Computed values

[r²SCAN shifted to the HSE06 gap] K3Sr(CO3)(PO4) [P21/m, no. 11]: E_onset (direct absorption, α = 1/μm) = 7.30 eV, calculated energy difference ΔE (absorption onset minus band gap) = 1.35 eV, E_onset (direct absorption, α = 10/μm) = 8.41 eV, 589 nm absorption coefficient due to k-conserving transitions = 0.00 per μm, theoretical maximum power conversion efficiency of a 0.5 μm thick solar cell from direct absorption = 0.0 %
[r²SCAN shifted to the HSE06 gap] MgAuF5 [P-1, no. 2]: E_onset (direct absorption, α = 1/μm) = 4.58 eV, calculated energy difference ΔE (absorption onset minus band gap) = 0.13 eV, E_onset (direct absorption, α = 10/μm) = 5.01 eV, 589 nm absorption coefficient due to k-conserving transitions = 0.00 per μm, theoretical maximum power conversion efficiency of a 0.5 μm thick solar cell from direct absorption = 0.0 %
[r²SCAN shifted to the HSE06 gap] Na4CeO4 [C2/m, no. 12]: E_onset (direct absorption, α = 1/μm) = 4.02 eV, calculated energy difference ΔE (absorption onset minus band gap) = 0.20 eV, E_onset (direct absorption, α = 10/μm) = 4.33 eV, 589 nm absorption coefficient due to k-conserving transitions = 0.00 per μm, theoretical maximum power conversion efficiency of a 0.5 μm thick solar cell from direct absorption = 0.1 %
[r²SCAN shifted to the HSE06 gap] K2Be(C2O4)2 [Pnma, no. 62]: E_onset (direct absorption, α = 1/μm) = 5.36 eV, calculated energy difference ΔE (absorption onset minus band gap) = 0.06 eV, E_onset (direct absorption, α = 10/μm) = 6.11 eV, 589 nm absorption coefficient due to k-conserving transitions = 0.00 per μm, theoretical maximum power conversion efficiency of a 0.5 μm thick solar cell from direct absorption = 0.0 %
[r²SCAN shifted to the HSE06 gap] K2AmTe3O12 [R-3m, no. 166]: E_onset (direct absorption, α = 1/μm) = 3.29 eV, calculated energy difference ΔE (absorption onset minus band gap) = 0.06 eV, E_onset (direct absorption, α = 10/μm) = 4.55 eV, 589 nm absorption coefficient due to k-conserving transitions = 0.00 per μm, theoretical maximum power conversion efficiency of a 0.5 μm thick solar cell from direct absorption = 2.0 %
[r²SCAN shifted to the HSE06 gap] KGa2VO6 [C2/c, no. 15]: E_onset (direct absorption, α = 1/μm) = 4.77 eV, calculated energy difference ΔE (absorption onset minus band gap) = 0.19 eV, E_onset (direct absorption, α = 10/μm) = 5.04 eV, 589 nm absorption coefficient due to k-conserving transitions = 0.00 per μm, theoretical maximum power conversion efficiency of a 0.5 μm thick solar cell from direct absorption = 0.0 %
[r²SCAN shifted to the HSE06 gap] LiSbF6 [R-3, no. 148]: E_onset (direct absorption, α = 1/μm) = 8.06 eV, calculated energy difference ΔE (absorption onset minus band gap) = 0.29 eV, E_onset (direct absorption, α = 10/μm) = 8.29 eV, 589 nm absorption coefficient due to k-conserving transitions = 0.00 per μm, theoretical maximum power conversion efficiency of a 0.5 μm thick solar cell from direct absorption = 0.0 %
[r²SCAN+rVV10 shifted to the HSE06 gap] CsTbS2 [R-3m] (remark: 4f levels left out): E_onset (direct absorption, α = 1/μm) = 3.59 eV, calculated energy difference ΔE (absorption onset minus band gap) = 0.60 eV, E_onset (direct absorption, α = 10/μm) = 3.74 eV, 589 nm absorption coefficient due to k-conserving transitions = 0.00 per μm, theoretical maximum power conversion efficiency of a 0.5 μm thick solar cell from direct absorption = 0.7 %
[r²SCAN shifted to the HSE06 gap] Y2Mo4O15 [P21/c, no. 14]: E_onset (direct absorption, α = 1/μm) = 4.90 eV, calculated energy difference ΔE (absorption onset minus band gap) = 0.09 eV, E_onset (direct absorption, α = 10/μm) = 5.01 eV, 589 nm absorption coefficient due to k-conserving transitions = 0.00 per μm, theoretical maximum power conversion efficiency of a 0.5 μm thick solar cell from direct absorption = 0.0 %
[r²SCAN shifted to the HSE06 gap] Cs2Th(NO3)6 [P21/c, no. 14]: E_onset (direct absorption, α = 1/μm) = 5.87 eV, calculated energy difference ΔE (absorption onset minus band gap) = 0.06 eV, E_onset (direct absorption, α = 10/μm) = 6.04 eV, 589 nm absorption coefficient due to k-conserving transitions = 0.00 per μm, theoretical maximum power conversion efficiency of a 0.5 μm thick solar cell from direct absorption = 0.0 %
[r²SCAN shifted to the HSE06 gap] YbYGe2O7 [C2]: E_onset (direct absorption, α = 1/μm) = 5.21 eV, calculated energy difference ΔE (absorption onset minus band gap) = 0.10 eV, E_onset (direct absorption, α = 10/μm) = 9.53 eV, 589 nm absorption coefficient due to k-conserving transitions = 0.00 per μm, theoretical maximum power conversion efficiency of a 0.5 μm thick solar cell from direct absorption = 0.0 %
[r²SCAN shifted to the HSE06 gap] h-YInO3: E_onset (direct absorption, α = 1/μm) = 3.91 eV, calculated energy difference ΔE (absorption onset minus band gap) = 0.34 eV, E_onset (direct absorption, α = 10/μm) = 4.55 eV, 589 nm absorption coefficient due to k-conserving transitions = 0.00 per μm, theoretical maximum power conversion efficiency of a 0.5 μm thick solar cell from direct absorption = 0.1 %
[r²SCAN+U+rVV10 shifted to the HSE06 gap] C3H9F6N3O2V2 [P2221]: E_onset (direct absorption, α = 1/μm) = 4.49 eV, calculated energy difference ΔE (absorption onset minus band gap) = 0.10 eV, E_onset (direct absorption, α = 10/μm) = 5.77 eV, 589 nm absorption coefficient due to k-conserving transitions = 0.00 per μm, theoretical maximum power conversion efficiency of a 0.5 μm thick solar cell from direct absorption = 0.0 %
[r²SCAN+rVV10 shifted to the HSE06 gap] C4H12N18O4Zn [P21/c, no. 14]: E_onset (direct absorption, α = 1/μm) = 4.84 eV, calculated energy difference ΔE (absorption onset minus band gap) = 0.00 eV, E_onset (direct absorption, α = 10/μm) = 5.14 eV, 589 nm absorption coefficient due to k-conserving transitions = 0.00 per μm, theoretical maximum power conversion efficiency of a 0.5 μm thick solar cell from direct absorption = 0.0 %
[r²SCAN+U shifted to the HSE06 gap] AcCoPaO5 [C2/c, no. 15]: E_onset (direct absorption, α = 1/μm) = 4.30 eV, calculated energy difference ΔE (absorption onset minus band gap) = 0.19 eV, E_onset (direct absorption, α = 10/μm) = 5.23 eV, 589 nm absorption coefficient due to k-conserving transitions = 0.00 per μm, theoretical maximum power conversion efficiency of a 0.5 μm thick solar cell from direct absorption = 0.0 %
[r²SCAN shifted to the HSE06 gap] ZnP4O11 [P21/c]: E_onset (direct absorption, α = 1/μm) = 7.94 eV, calculated energy difference ΔE (absorption onset minus band gap) = 0.90 eV, E_onset (direct absorption, α = 10/μm) = 8.86 eV, 589 nm absorption coefficient due to k-conserving transitions = 0.00 per μm, theoretical maximum power conversion efficiency of a 0.5 μm thick solar cell from direct absorption = 0.0 %
[r²SCAN shifted to the HSE06 gap] LuAlO3 [R-3c, no. 167]: E_onset (direct absorption, α = 1/μm) = 7.08 eV, calculated energy difference ΔE (absorption onset minus band gap) = 0.11 eV, E_onset (direct absorption, α = 10/μm) = 7.54 eV, 589 nm absorption coefficient due to k-conserving transitions = 0.00 per μm, theoretical maximum power conversion efficiency of a 0.5 μm thick solar cell from direct absorption = 0.0 %
[r²SCAN shifted to the HSE06 gap] Ba2CuF6 [C2/m, no. 12]: E_onset (direct absorption, α = 1/μm) = 5.24 eV, calculated energy difference ΔE (absorption onset minus band gap) = 0.82 eV, E_onset (direct absorption, α = 10/μm) = 7.39 eV, 589 nm absorption coefficient due to k-conserving transitions = 0.00 per μm, theoretical maximum power conversion efficiency of a 0.5 μm thick solar cell from direct absorption = 0.0 %
[r²SCAN shifted to the HSE06 gap] thenardite-type Ag2SO4: E_onset (direct absorption, α = 1/μm) = 4.10 eV, calculated energy difference ΔE (absorption onset minus band gap) = 1.09 eV, E_onset (direct absorption, α = 10/μm) = 6.11 eV, 589 nm absorption coefficient due to k-conserving transitions = 0.00 per μm, theoretical maximum power conversion efficiency of a 0.5 μm thick solar cell from direct absorption = 0.3 %
[r²SCAN+rVV10 shifted to the HSE06 gap] CsRb2TlCl4 [P2/m, no. 10]: E_onset (direct absorption, α = 1/μm) = 5.23 eV, calculated energy difference ΔE (absorption onset minus band gap) = 0.10 eV, E_onset (direct absorption, α = 10/μm) = 5.62 eV, 589 nm absorption coefficient due to k-conserving transitions = 0.00 per μm, theoretical maximum power conversion efficiency of a 0.5 μm thick solar cell from direct absorption = 0.0 %
[r²SCAN+rVV10 shifted to the HSE06 gap] C12H8BrFO [Cc, no. 9]: E_onset (direct absorption, α = 1/μm) = 4.36 eV, calculated energy difference ΔE (absorption onset minus band gap) = 0.07 eV, E_onset (direct absorption, α = 10/μm) = 4.54 eV, 589 nm absorption coefficient due to k-conserving transitions = 0.00 per μm, theoretical maximum power conversion efficiency of a 0.5 μm thick solar cell from direct absorption = 0.0 %
[r²SCAN shifted to the HSE06 gap] Ba3Ta6Si4O26 [P-62m]: E_onset (direct absorption, α = 1/μm) = 5.15 eV, calculated energy difference ΔE (absorption onset minus band gap) = 0.49 eV, E_onset (direct absorption, α = 10/μm) = 5.42 eV, 589 nm absorption coefficient due to k-conserving transitions = 0.00 per μm, theoretical maximum power conversion efficiency of a 0.5 μm thick solar cell from direct absorption = 0.0 %
[r²SCAN+rVV10 shifted to the HSE06 gap] ordered Rb0.4Na0.6I [C2/m, no. 12]: E_onset (direct absorption, α = 1/μm) = 4.69 eV, calculated energy difference ΔE (absorption onset minus band gap) = 0.12 eV, E_onset (direct absorption, α = 10/μm) = 5.59 eV, 589 nm absorption coefficient due to k-conserving transitions = 0.00 per μm, theoretical maximum power conversion efficiency of a 0.5 μm thick solar cell from direct absorption = 0.0 %
[r²SCAN+rVV10 shifted to the HSE06 gap] Rb3HI2 [P-3m1, no. 164]: E_onset (direct absorption, α = 1/μm) = 4.55 eV, calculated energy difference ΔE (absorption onset minus band gap) = 0.24 eV, E_onset (direct absorption, α = 10/μm) = 4.75 eV, 589 nm absorption coefficient due to k-conserving transitions = 0.00 per μm, theoretical maximum power conversion efficiency of a 0.5 μm thick solar cell from direct absorption = 0.0 %